Computed values

RPBE on r2SCAN geometries gives substitutional Si on the W site in amorphous Ru46W28N26 (averaged over the different sites) (remark: not checked against measurements; a learned potential made the glass; other atoms move most in some hops; some hops end in hardly any well; only 2 sites gave a value; sites were chosen for an easy hop of the host's atom) a migration energy for exchange with a neighbouring W vacancy of 0.75 eV.
r2SCAN predicts that substitutional Ge on the W site in amorphous W39Si23N38 (averaged over the different sites) (remark: not checked against measurements; a learned potential made the glass; other atoms move most in some hops; some hops don't start from their lowest state; some hops end in hardly any well; sites were chosen for an easy hop of the host's atom) has a migration energy for exchange with a neighbouring W vacancy of 0.67 eV.